- interstitial Co in amorphous In2O3, electron chemical potential at midgap: r²SCAN (remark: not checked against measurements; a learned potential made the glass) most stable charge state 3 e
- amorphous InGaZnO4 (a-InGaZnO4), Zn atom (bonded to 4 O; to 5 O without the defect; 3.46 Å from the defect) at an O vacancy with one H 2.7 Å away (charge -1; as H on metal; the missing O was bonded to 1 In and 2 Zn; the metals nearest to the vacant site are Zn at 1.2 Å, Zn at 1.8 Å, In at 2.3 Å, Ga at 2.9 Å and Ga at 2.9 Å): LAK on r2SCAN geometries (remark: such values missed their lab check; a learned potential made the glass; metals trap two of the electrons, and in HSE06 such forms are almost never as stable as charge +1; the sign means little, as η is near 1) quadrupole coupling C_Q of ⁶⁷Zn -26.1 MHz
- non-crystalline TiSi2O6, one He atom, most stable site in a single supercell, center 2.98 Å from the nearest unperturbed host atom, shortest guest–host distance d(He–O) = 2.98 Å, static: r2SCAN+rVV10 (remark: a learned potential made the glass) Bader charge of He -0.01 e, largest displacement of an atom of the glass 0.02 Å, strain energy of the glass 0.00 eV
- slab model of the orthorhombic Pca21 Hf0.5Zr0.5O2 (001) surface (free-standing, 6 cation layers), polarization along c, alternating Hf and Zr planes, 1×2 surface cell, 2 × (OH⁻ on +P, H⁺ on −P), 2 Dy on Hf sites and 1 O vacancy per 53 Å² cell, dopants in the surface cation layer on the −P side: PBEsol on r2SCAN+rVV10 geometries (remark: not checked against measurements; includes a lasting rearrangement of the host) solution energy (taking up bixbyite Dy2O3 and giving off monoclinic HfO2) -0.390 eV per Dy
- amorphous Ga-Zn oxide (Ga:Zn = 1:5), Zn atom (bonded to 5 O; to 4 O without the defect; 2.51 Å from the defect) at interstitial H (charge +1; as a hydroxyl; nearest metals Zn at 2.4 Å, Zn at 2.4 Å, Zn at 2.5 Å, Zn at 2.5 Å and Zn at 2.7 Å): HSE06 on r2SCAN geometries (remark: such values missed their lab check; a learned potential made the glass) quadrupole coupling C_Q of ⁶⁷Zn -20.8 MHz
- near-interface oxygen vacancy in the a-HfO2/a-InGaZnO4 stack with 2 Al substituted for 2 Hf next to the vacancy, 5.7 Å deep in a-HfO2, measured from interface 1: HSE06 (remark: one site in one model; the defect moves or rebonds away from this site) net spin moment (charge state +1) 1 μB, largest Hirshfeld spin of one atom, on O (charge state +1) 0.66 μB
- CH3CHCH on the mixed aluminum/ruthenium-terminated RuAl (110) surface: r2SCAN+rVV10//rev-vdW-DF2 (remark: the same calculation in rev-vdW-DF2 missed its lab check; some starts fell apart, so it may be short-lived; the slab's lower magnetic state isn't used) formation energy (against CH4(g) and H2(g)) 2.09 eV
- a-SiC:H with 42 at.% H (modeled as Si40C44H60), reaction Si-CH3 + H2S → Si-SH + CH4 of one molecule with one Si-CH3 bond, at one 1.85 Å bond picked for a low transition state, with the attacked Si bonded to 4 C, and the leaving C to 3 H and 1 Si at angles of 105°, 111° and 116° to the bond, at the transition state: r2SCAN+rVV10 (remark: the glass is a bond-switching model) Bader charge of the attacked Si 2.70 e, Bader charge of the leaving C -0.42 e, Bader charge of the molecule's S -0.49 e, Bader charge of the transferred H 0.06 e
- hydroxylated m-ZrO2(001) with 7.5 bridging OH per nm², reaction O-H* + Ti(NMe2)4 → O-Ti(NMe2)3* + HNMe2 (first ligand exchange), computational cell spanning 1.07 nm^2: r2SCAN+rVV10 zero-point correction to the reaction energy (from the separated reactants to the separated products) 0.03 eV
- bare Ta(110) surface, Ru atom (in C14H17Ru; bonded to 7 C, and to 3 Ta of the surface) of reacted Ru(EtCp)2 (split into C14H17Ru (on Ta) and H (on Ta)), 0.81 nm⁻² coverage: PBEsol ΔSCF on r2SCAN+rVV10 geometries (remark: not checked against measurements; other products may be lower; less sure for a transition metal in a compound) core-level Ru 3d5/2 binding-energy shift (relative to Ru bonded to 10 C in gaseous Ru(EtCp)2, after adding the adsorbate-free surface's work function) -0.90 eV
- dimer-reconstructed Si(100)-(2×1) surface with each dimer atom capped by one Cl, etch step (*O)2(*SiCl)SiCl + Cl(g) → (*O)2SiCl2 + *SiCl• (Cl• breaking the Si-Si dimer bond; O inserted in two of its back bonds), in-plane supercell area: 1.18 nm2: r2SCAN+rVV10 (remark: this method missed its lab check on barriers; a lower path may exist; semilocal DFT tends to lower or remove radicals' barriers; without the halogen atom's spin-orbit coupling) transition-state energy (relative to the separated reactants) 0.05 eV
- a-In-Ga-O (cation ratio In:Ga = 1:2), Ga atom (bonded to 5 O at 1.85 to 2.04 Å), defect-free, melt-quenched sample 6: LAK on r2SCAN geometries (remark: such values missed their lab check; a learned potential made the glass) quadrupole coupling C_Q of ⁷¹Ga 12.7 MHz
- quartz (SiO2) [P3_221, #154], nitrogen–lithium defect pair (N_O–Li_i), lowest-energy structure taken separately for each charge: r²SCAN (remark: the supercell may bias an open shell's anisotropy; not checked against measurements) lowest principal value of the elastic dipole (positive if it expands the crystal) (charge +1, Fermi level at the valence band top) 0.0 eV, middle principal value of the elastic dipole (positive if it expands the crystal) (charge +1, Fermi level at the valence band top) 2.2 eV, highest principal value of the elastic dipole (positive if it expands the crystal) (charge +1, Fermi level at the valence band top) 3.4 eV
- bare (0001) β-Si3N4, C atom (in C4H9Si; bonded to 2 H and Si, and to Si of the surface; one of 3 alike) of reacted SiMe4 (split into C4H9Si (on Si) and 3 × H (on N)), 0.67 nm⁻² coverage: r2SCAN ΔSCF on r2SCAN+rVV10 geometries (remark: its lab check passed, but had no case like this; the surface is metastable, as it has a lower form; other products may be lower) core-level C 1s binding energy (from the vacuum level of the adsorbate-free surface, calibrated to one measured line) 289.41 eV
- protolytic elimination of HCl from GeCl4 + CH3CH(CH3)OH to form GeCl3OCH(CH3)2 in the gas phase: transition-state theory with Eckart tunneling on PW6B95-D3(BJ)//ωB97X-D3(BJ) (remark: the same calculation in ωB97M-V missed its lab check on rates) log10 of the rate constant in cm³ molecule⁻¹ s⁻¹ (100 °C, high-pressure limit) -24.0, log10 of the rate constant in cm³ molecule⁻¹ s⁻¹ (200 °C, high-pressure limit) -22.1, log10 of the rate constant in cm³ molecule⁻¹ s⁻¹ (300 °C, high-pressure limit) -20.9, log10 of the rate constant in cm³ molecule⁻¹ s⁻¹ (400 °C, high-pressure limit) -20.0
- individual Ir adatom at the Hf(0001) B-step with triangular microfacets: transition-state theory on r2SCAN+rVV10 with PBEsol's prefactor (remark: this method missed its lab check on barriers; the adatom is metastable, as it's lower once it enters or rearranges the surface; the slab's magnetism may be an artefact) rate per path of hopping along the step's foot (25 °C) 4.3e+07 s⁻¹, rate per path of hopping along the step's foot (100 °C) 3.6e+08 s⁻¹, rate per path of hopping along the step's foot (250 °C) 4.2e+09 s⁻¹, rate per path of hopping along the step's foot (400 °C) 1.6e+10 s⁻¹
- TiN(111) with a full NH adlayer extending the nitrogen sublattice, surface N atom (bonded to 3 Ti, and to Ti of the adsorbate; 0.1 Å above the adsorbate-free surface's top heavy atom) beside the adsorbed product of the step N-H* + Ti(OiPr)4 → N-Ti(OiPr)3* + iPrOH, 1.08 nm⁻² coverage: r2SCAN ΔSCF on r2SCAN+rVV10 geometries (remark: its lab check passed, but had no case like this; an idealized termination; the product may have lower forms; the hole is probably overscreened in this small cell) core-level N 1s binding energy (from the Fermi level, calibrated to one measured line) 396.26 eV, core-level N 1s binding-energy shift (relative to the substrate's own line) -0.96 eV, final-state (screening) part of the N 1s shift (relative to the substrate's own line) 0.17 eV
- amorphous In-Ga-Zn oxide (In:Ga:Zn = 3:2:1), O atom (bonded to 2 In and 1 Ga; 3.81 Å from the defect) at interstitial H (charge +1; as a hydroxyl; nearest metals Ga at 2.4 Å, In at 2.6 Å, Ga at 2.7 Å, Ga at 3.1 Å and Ga at 3.2 Å): r²SCAN (remark: not checked against measurements; a learned potential made the glass; includes a lasting rearrangement of the glass; without the cell's charged background, about 0.2 eV higher per unit of positive charge; with the core hole its sign may differ) initial-state O 1s binding-energy shift (relative to its element's mean in the defect-free film) -0.06 eV, initial-state O 1s binding-energy shift (relative to the same atom without the defect) 0.14 eV
- beta-Ga2O3 [C2/m], Mg on Ga's site next to Zn on Ga's site, in its lowest form at each charge: HSE06 (remark: not checked against measurements) relaxation volume (charge -1, Fermi level at the valence band top) 6.9 Å³, relaxation volume (charge -1, Fermi level at the conduction band bottom) -0.5 Å³
- ZnSe, nitrogen–vacancy defect pair (NSe–VSe), charge +1, atom: Zn with 1 N at 1.91 Å and 2 Se at 2.46 Å, 1.9 Å from the defect: r2SCAN ΔSCF (remark: such values missed their lab check, which had only other elements) core-level Zn 2p binding-energy shift (relative to the perfect crystal) 0.41 eV, initial-state part of the Zn 2p shift (relative to the perfect crystal) 0.34 eV, final-state (screening) part of the Zn 2p shift (relative to the perfect crystal) 0.07 eV
- a-Ga-Zn-O (cation ratio Ga:Zn = 2:1), O atom (bonded to 2 Ga and 1 Zn; 3.71 Å from the defect) at an O vacancy (charge 0; the missing O was bonded to 2 Ga and 1 Zn; nearest metals Ga at 1.5 Å, Ga at 1.6 Å, Zn at 3.3 Å, Ga at 3.3 Å and Ga at 3.5 Å): r²SCAN (remark: such values missed their lab check; a learned potential made the glass) quadrupole coupling C_Q of ¹⁷O 5.41 MHz, field-gradient asymmetry η 0.46
- Ge(100)-2×1 surface saturated with H–Ge–Ge–OH dimers, all oriented the same way within a row, surface Ge atom (bonded to O and 2 Ge, and to O of the adsorbate; 1.6 Å below the adsorbate-free surface's top heavy atom) beside reacted N2O (split into N2 (with no bond to the surface) and O (on Ge)), 0.78 nm⁻² coverage: r2SCAN on r2SCAN+rVV10 geometries (remark: other products may be lower) Bader charge of Ge (ground state) 1.24 e, Bader charge of Ge (with the core hole, counting its charge) 1.16 e
- HfO2 [Pca2_1, #29], strontium–hydrogen defect pair (Sr_Hf–H_i), charge 0, spin 1/2, about C1 symmetry, nucleus: O with 1 O at 2.06 Å, 2 Hf at 2.08 to 2.09 Å and 1 Sr at 2.32 Å, with the most spin: r2SCAN on HSE06 geometries (remark: this charge is never the stable one; the electron may be partly the host's own) quadrupole coupling eQVzz/h of ¹⁷O -8.95 MHz, net spin on the atom (in its Voronoi cell) 0.559 electrons
- GaSb [F-43m, #216], tellurium on the antimony sublattice at the Ga-core 90° Shockley partial dislocation, Burgers vector 1/6⟨112⟩, line along ⟨110⟩, glide plane (111), core structure: glide set, with the double-period reconstruction, one defect per 17.3 Å of line: r²SCAN (remark: this method missed its lab check in Si; includes the potential of a charged line, which depends on the cell) binding energy to the dislocation (positive if they attract, charge +1) 0.46 eV
- polar orthorhombic (Pca21) HfO2 with Sr on 3.12% of the cation sites, compensating vacancies on 1.56% of the O sites and uncompensated vacancies on 3.12% of the O sites, stress-free, one quasi-random Hf31SrO61 cell, uniform polarization reversal through the tetragonal structure: LDA (remark: the same calculation in r2SCAN+rVV10 missed its lab check; real films switch at far lower fields) intrinsic coercive field from the path's steepest slope (forward) 13.9 MV/cm, intrinsic coercive field from the path's steepest slope (backward) 8.8 MV/cm
- elementary step SiH3Cl* → SiH3* + Cl* on the Cl-precovered (9.5 per nm²) Si-terminated NiSi2(111) surface, periodic surface cell of 1.15 square nanometres: harmonic transition-state theory on r2SCAN+rVV10//rev-vdW-DF2 (remark: the same calculation in rev-vdW-DF2 missed its lab check on clean surfaces' barriers; the surface itself rearranges; the layer rearranges into a higher form than its reference, and a lower one may exist) log10 of the forward rate constant in s⁻¹ (200 °C) -24.8, log10 of the forward rate constant in s⁻¹ (300 °C) -18.6, log10 of the forward rate constant in s⁻¹ (400 °C) -14.3, log10 of the backward rate constant in s⁻¹ (300 °C, per site at unit coverages) -4.5, log10 of the reaction probability per collision from the gas (300 °C, if the layer doesn't block it) -31.4
- AlN, boron–calcium defect pair (BAl–CaAl), charge 0, spin 1/2, about Cs symmetry, nucleus: Ca with 4 N at 2.19 to 2.26 Å, part of the defect, 3.0 Å from the atom with the most spin: HSE06 (remark: the isotropic part lacks core polarization) isotropic ⁴³Ca hyperfine coupling a 0.53 MHz, axial ⁴³Ca hyperfine coupling b (A∥ = a + 2b) -0.24 MHz
- clean GaAs(110) surface under −3.0% in-plane strain, neutral Zn atom on Ga's site, 1.27 nm² simulation cell: RPBE//r2SCAN+rVV10 (remark: r2SCAN+rVV10 missed its lab check) segregation energy from the sixth atomic layer to the top atomic layer (negative if favourable) -0.02 eV, segregation energy from the sixth atomic layer to the second atomic layer (negative if favourable) -0.05 eV, segregation energy from the sixth atomic layer to the third atomic layer (negative if favourable) 0.04 eV, segregation energy from the sixth atomic layer to the fourth atomic layer (negative if favourable) 0.00 eV
- gaseous AlMe3(NCMe), name: (acetonitrile)trimethylaluminium: binary-encounter-Bethe (BEB) theory on G0W0 levels//ωB97X-D3(BJ) (remark: not checked against measurements) electron energy at the peak of the ionization cross section 68 eV
- cubic diamond (C), aluminum–carbon defect pair (Al_C–C_i), charge -2, spin 1/2, about Cs symmetry, nucleus: C with 4 C at 1.50 to 1.56 Å, 2.17 Å from the atom with the most spin, mean of 2 alike: DD-PBE0 on HSE06 geometries isotropic ¹³C hyperfine coupling a 42.8 MHz, axial ¹³C hyperfine coupling b (A∥ = a + 2b) 3.45 MHz, net spin on the atom (in its Voronoi cell) 0.033 electrons
- free-standing (100) slab of tetragonal (P42/nmc) Hf0.5Zr0.5O2 with 8 cation layers, Miller indices referred to a 3.6 × 3.6 × 5.2 Å cell, alternating Hf and Zr planes, 1 O adsorbed as peroxide per 37 Å² cell on each surface: r2SCAN+rVV10 (remark: not checked against measurements; only metastable; rough) energy of a triplet state above the singlet 3.9 eV
- single GaSe sheet on a polar monolayer Al2Se3 substrate of the α-In2Se3 structure type, 1×1 GaSe overlayer on the sixfold side of a 1×1 polar layer strained to match it, polarization directed away from the overlayer: optB86b-vdW (remark: not checked against measurements) electrostatic potential step (vacuum above minus below) -1.742 V